Computed values

According to transition-state theory on rev-vdW-DF2//r²SCAN+rVV10, MoO2Cl2 adsorbed on a full inhibitor layer of dichlorodimethylsilane (bound by SiMe2Cl2 + H* → SiC2H6Cl* + HCl; 2.8 per nm²), less one molecule per cell, on a-SiO2 with a surface OH coverage of 4.1 per nm² (1.45 nm² of surface per supercell) (remark: not checked against measurements; one patch of a glass that a learned potential made; the slab has a lower form; with estimated vibrations) has a decadic logarithm of the molecular desorption rate constant in s⁻¹ at 250 °C of 12.8.